Computed values

compound	symmetry	case	functional	remark	surface energy γ [J/m²]
Y2Ni2Ge	Immm	(100) slab, 6.1 Å thick film	r2SCAN+rVV10	doubtful: it includes the strain energy of another functional's geometry	1.6